With PBE, we obtain for a sheet of WSeTe (remark: doubtful) a CBM depth below vacuum of 3.8 eV.

Calculations on orthorhombic ordered Zr0.5Hf0.5SiO4 (No. 65) with HSEsol yield a calculated band gap of 3.2 eV.